Computed values

[PBEsol+D3] zinc-blende ZnS (F-43m): calculated direct gap Eg,dir = 2.201 eV [expt.: band gap = 3.84 eV (β, zincblende)]